Calculated properties

r2SCAN gives Sb on Si's site next to interstitial Si in diamond cubic Si [Fd-3m] (net spin 0 μB at charge +3 and 1 μB at charge +2, in a metastable form at charge +2) (remark: the pair isn't bound at some charges; the carrier changes its orbital on the way; such barriers missed their lab check, and real ones can be far lower) a Marcus barrier for electron capture in charge state +3 of 0.22 eV, a classical h⁺ capture barrier (CCD curve crossing, q_initial = +2) of 0.06 eV and a Marcus barrier height for hole trapping at the defect with charge +2 of 0.05 eV.